Q: What does r2SCAN+rVV10 give for CsPtIr2Te6 (space group P-31m)?
A: The theoretical density is 6.79 g/cm³, the energy above the convex hull of competing phases is 70 meV/atom, the cohesive energy per atom is 4.17 eV per atom and the density of states at the Fermi energy is 0.49 per eV per atom.

Q: What does r2SCAN meta-GGA give for scandium hafnium arsenide (ScHf₁₃As₁₄) (space group P6₃)?
A: The theoretical density is 10.22 g/cm³, the energy above the convex hull of competing phases is -2 meV/atom, the cohesive energy per atom is 5.72 eV per atom and the density of states at the Fermi energy is 0.27 per eV per atom.